r²SCAN gives LaIrAl in Pnma a real permittivity ε′ at 633 nm of -0.64 and an imaginary part of the dielectric constant at a wavelength of 633 nm of 16.